GaN(10-10) with Ga–F and N–H capping, one per top atom, after 1.0 N per nm² have each given way to 3 F, surface unit cell of 0.99 nm²; r²SCAN+rVV10 (remark: a rebuilt layer, which a real surface needn't reach); number of broken back bonds in the cell: 2
amorphous In-Ga-Zn oxide (In:Ga:Zn = 5:1:3), In atom (with a share of the trapped electrons; neighbours O at 2.09, 2.09, 2.29 and 2.30 Å; nearest metal In at 2.84 Å; 2.01 Å from the defect) at an O vacancy holding one H (charge -1; as H on metal; the missing O was bonded to 2 In and 2 Zn; nearest metals In at 1.6 Å, In at 2.0 Å, Zn at 2.1 Å, Zn at 3.2 Å and Zn at 3.5 Å); r²SCAN ΔSCF (remark: not checked against measurements; a learned potential made the glass; metals trap two of the electrons, and in HSE06 such forms are almost never as stable as charge +1; without the cell's charged background, about 0.2 eV higher per unit of positive charge); core-level In 3d binding-energy shift (relative to its element's mean in the defect-free film): -0.52 eV
thermal ALD of Ir on Ir(100) from Ir(hfac)(CO)2, then Si2H6, doses: 10 Pa for 2 s then 100 Pa for 10 s, with 5 s purges, hfac: hexafluoroacetylacetonate; a mean-field microkinetic model on optB88-vdW//rev-vdW-DF2 (worse than guessing on published processes) (remark: this model missed its lab check; the model has no sink for the precursor's carbon, so any that stays limits growth; no growth of Ir, with solid SiO2 favoured; that may be false, as this functional puts deposition too far uphill); net Ir growth per cycle (100 °C): 0.00 atoms/nm²
amorphous indium zinc oxide with an atomic In:Zn ratio of 2:1, O atom (bonded to 3 In and 1 Zn at 2.13 to 2.30 Å), pristine, quenched model 3; r²SCAN with semicore states (remark: such values missed their lab check; a learned potential made the glass); quadrupole coupling C_Q of ¹⁷O: 2.61 MHz
α-cristobalite SiO2(101) with 2.4 OSiMe3 and 2.4 OH per nm², surface Si atom (bonded to O and 2 C, and to C of the adsorbate; 1.3 Å below the adsorbate-free surface's top heavy atom) beside reacted C2H2 (turned into C3H5 (with CH3 from the slab, on Si)), coverage 0.61 per nm²; r²SCAN ΔSCF on r²SCAN+rVV10 geometries (remark: its lab check passed, but had no case like this; one of several forms of this termination; other products may be lower); core-level Si 2p3/2 binding energy (from the vacuum level of the adsorbate-free surface, calibrated to one measured line): 105.60 eV; core-level Si 2p3/2 binding-energy shift (relative to the substrate's own line): -2.24 eV; initial-state part of the Si 2p3/2 shift (relative to the substrate's own line): -1.85 eV; final-state (screening) part of the Si 2p3/2 shift (relative to the substrate's own line): -0.39 eV
C [No. 227], interstitial C adjacent to a substitutional Si dopant, charge +1, spin 1/2, about Cs symmetry, nucleus: C with 3 C at 1.52 to 1.53 Å and 1 Si at 1.76 Å, 4.04 Å from the atom with the most spin; HSE06; isotropic ¹³C hyperfine coupling a: 19.7 MHz; axial ¹³C hyperfine coupling b (A∥ = a + 2b): 2.88 MHz; net spin on the atom (in its Voronoi cell): 0.022 electrons; net s spin on the atom (in its PAW sphere): 0.003 electrons; net p spin on the atom (in its PAW sphere): 0.014 electrons
bare monoclinic ZrO2(-111), gain peak (mostly the antisymmetric deformation of CH3 bonded to N; the higher in wavenumber of 2 such) in the infrared difference spectrum (after less before, reacting groups only, field normal to the surface, 20 cm-1 line width) of the step SiMe3(NMe2) → SiMe3* + NMe2*, 1.3 nm² cell; r²SCAN+rVV10 (remark: such values missed their lab check in r2SCAN+rVV10; the product may have lower forms); harmonic wavenumber: 1543 cm-1
gas-phase oxidative addition of Cl2 to RhCl(CO)2 to form RhCl3(CO)2; PW6B95-D3(BJ) on a saddle from the learned potential OrbMol-v2 (remark: not checked against measurements; DFT didn't confirm this saddle); transition-state electronic energy relative to the separated reactants (singlet path): -23.3 kJ/mol
interstitial hydrogen in amorphous indium gallium zinc oxide (In:Ga:Zn = 1:2:1), 171-atom cell, configuration 8; HSE06 (relaxed in HSE06) + transition-state theory with r²SCAN prefactors (remark: a learned potential made the glass; the activation energy is too high, to judge by measurements); log10 of the defect's diffusivity in cm²/s (at 100 °C, Fermi level at the conduction band minimum, with trapping at charge -1): -20.7; log10 of the defect's diffusivity in cm²/s (at 200 °C, Fermi level at the conduction band minimum, with trapping at charge -1): -16.5; log10 of the defect's diffusivity in cm²/s (at 300 °C, Fermi level at the conduction band minimum, with trapping at charge -1): -13.9; log10 of the defect's diffusivity in cm²/s (at 400 °C, Fermi level at the conduction band minimum, with trapping at charge -1): -12.0
dissociation of adsorbed RhH(CO)4 into adsorbed Rh(CO)4 and H on O-precovered Rh(111) (7.9 O atoms per nm²), 1.01 nm² surface supercell; harmonic transition-state theory on RPBE//rev-vdW-DF2 (remark: the layer rearranges into a higher form than its reference, and a lower one may exist; the search may have missed a lower arrangement of the layer; the saddle is mainly another motion than the bond's breaking; may be too fast, as any rise to the separated fragments isn't counted); log10 of the reaction probability per collision from the gas (300 °C, if the layer doesn't block it): -11.0
gas-phase ion-pair formation e⁻ + MgCpCl → MgCl⁺ + Cp⁻ + e⁻; CCSD(T)//ωB97X-D3(BJ) (remark: not checked against measurements); thermochemical threshold energy at 0 K: 9.55 eV
V on Si's site with added H near the interface of nitrided SiO2 on the polar faces of 4H-SiC, Si-face 4H-SiC(0001)/nitrided SiO2 interface 1, 3.1 Å on the 4H-SiC side; r2SCAN (remark: one site in one model; not checked against measurements); binding energy (positive if bound) relative to interstitial H 4.9 Å into the 4H-SiC (Fermi level at the VBM of 4H-SiC): 1.07 eV; binding energy (positive if bound) relative to interstitial H 4.9 Å into the 4H-SiC (Fermi level at mid-gap of 4H-SiC): 1.38 eV; binding energy (positive if bound) relative to interstitial H 4.9 Å into the 4H-SiC (Fermi level at the CBM of 4H-SiC): 0.54 eV
one Ta atom filling a monovacancy 0.7 Å beneath the Mo(111) surface; RPBE on rescaled rev-vdW-DF2 geometries (remark: the same calculation in rev-vdW-DF2 missed its lab check on pure metals); substitution energy (Ta taken from solid Ta, Mo returned to solid Mo): -0.16 eV; segregation energy (from the like site 5.2 Å deep, negative if this site is favored): 0.20 eV
alpha-Al2O3 [R-3c], W on Al's site, net spin 2 μB at charge -1 and 1 μB at charge -2; DD-r²SCAN (remark: one charge is never the lowest (negative U); a lower state was found); mass-weighted displacement ΔQ between the charge states (-1/-2): 5.77 amu^½ Å; largest displacement of an atom between the charge states (-1/-2): 0.53 Å
Al3Nb [No. 139], migration of the He interstitial, (001) plane, fastest direction, P_He = 1 bar, dilute-solution assumption, ignoring compound formation; PBEsol + harmonic transition-state theory on rescaled r²SCAN geometries and vibrations (remark: not checked against measurements; one hop wasn't confirmed by a DFT saddle, so a barrier may be higher); log10 of the permeability in atoms/(m s) (100 °C): -44.9; log10 of the permeability in atoms/(m s) (400 °C): -17.5; log10 of the permeability in atoms/(m s) (800 °C): -4.8
Si0.5Ge0.5(100)-(2×1):H, one H per dimer atom, with an F areal density of 6.5 nm⁻² replacing H, recoil ejection of Si from the surface, kick along the outward normal to the Si atom and not to its ligands, which has 3 Si-F and 1 Si-Ge bonds to the surface or its ligands and lies 0.98 Å below the highest atom, 1.22 nm² cell at 0 K, one trajectory after a recoil of 5.487 eV, the departing fragment being the kicked atoms with any ligands that hung on them, less any that have broken away; r²SCAN molecular dynamics; kinetic energy of the departing fragment along the normal (at 29.43 fs): 1.25 eV; kinetic energy of the departing fragment along the normal (at 58.85 fs): 1.02 eV
HfB2 [No. 191], interstitial Pt; PBEsol on r²SCAN geometries (remark: not checked against measurements; may not be converged with the cell's size; it pushes an atom of B off its site); solution energy (against bulk Pt): 8.32 eV
O vacancy in the near-interface region of amorphous Al2O3 on (001)-oriented bixbyite In2O3, 3-coordinated site (all Al) in amorphous Al2O3, 5.1 Å away from interface 2; HISS (remark: one site in one model; shallow levels aren't counted; a nearby site is lower; a lower state of another sort isn't counted; the defect moves or rebonds away from this site; a lower structure may be missing); stable charge across the gap of bixbyite In2O3: 2 e
gold (100) surface, bare before adsorption, with 17.8 × 10¹⁴ Cl atoms/cm² adsorbed, surface unit cell of 1.34 nm²; rev-vdW-DF2//r²SCAN+rVV10 (remark: a lower structure may exist; a rebuilt layer, which a real surface needn't reach; r2SCAN+rVV10 missed its lab check on level shifts); work function: 7.00 eV; change in work function from the unmodified surface: 1.70 eV
AbbA–BaaB-stacked antiparallel homobilayer of GaSe-type InS, stacking listed bottom to top, anions in uppercase; HSE06 on r²SCAN+rVV10 geometries (remark: not checked against measurements); valence band maximum relative to the vacuum above (at 0.18 of the way from Γ to K): -6.686 eV; share of the valence band maximum on layer 1 from the bottom: 50 %; share of the valence band maximum on layer 2 from the bottom: 50 %; conduction band minimum relative to the vacuum above (at Γ): -4.371 eV; share of the conduction band minimum on layer 1 from the bottom: 50 %; share of the conduction band minimum on layer 2 from the bottom: 50 %
Ga2O3 with an amorphous structure, reaction Ga-O + H2 → Ga-H + H-O of one molecule with one Ga-O bond, transition state for attack at the Ga of one GaO5 unit, on a typical 1.92 Å bond whose leaving O is shared by 3 Ga at 113° and 115° to it; r²SCAN+rVV10 (remark: a learned potential made the glass; reducing the cations instead may be far more favourable; a higher saddle may lie on the way); imaginary wavenumber with the rest of the glass held still: 591 cm-1; distance from the attacked Ga to the leaving O: 2.65 Å; distance from the attacked Ga to the molecule's attacking H: 1.75 Å; distance from the molecule's attacking H to the transferred H: 0.93 Å; distance from the leaving O to the transferred H: 1.27 Å
a 6-atom Al cluster on bare RuAl(110), unreacted with the surface; r²SCAN+rVV10 (remark: this method missed its lab check; a larger cell may hold a lower, longer shape; the program warned about an electronic state; the slab's magnetism may be an artefact); energy of the heaped or upright form less the flat-lying form: 1.31 eV
gaseous Sc(NEtMe)2(OH), name: bis(ethylmethylamido)(hydroxo)scandium; binary-encounter-Bethe (BEB) theory on G0W0 levels//ωB97X-D3(BJ) (remark: not checked against measurements); total electron-impact ionization cross section at 50 eV: 28.3 Å²; total electron-impact ionization cross section at 70 eV: 29.9 Å²; total electron-impact ionization cross section at 100 eV: 29.1 Å²; total electron-impact ionization cross section at 200 eV: 23.2 Å²; total electron-impact ionization cross section at 500 eV: 13.6 Å²; total electron-impact ionization cross section at 1000 eV: 8.26 Å²
non-crystalline In–Ga–Zn oxide with [In]:[Ga]:[Zn] = 3:1:1, O atom (neighbours In at 2.09 Å (which has 4 O), In at 2.10 Å (5 O), Ga at 2.10 Å (5 O), In at 2.15 Å (6 O); 2.67 Å from the defect) at an O vacancy with one H 2.2 Å away (charge -1; as H on metal; the missing O was bonded to 4 In; the metals nearest to the vacant site are In at 1.8 Å, In at 2.0 Å, In at 2.4 Å, In at 2.6 Å and In at 3.7 Å); HSE06 ΔSCF on r²SCAN geometries (remark: not checked against measurements; a learned potential made the glass; it may ionize in a larger cell; metals trap two of the electrons, and in HSE06 such forms are almost never as stable as charge +1; without the cell's charged background, about 0.2 eV higher per unit of positive charge); core-level O 1s binding-energy shift (relative to its element's mean in the defect-free film): -0.23 eV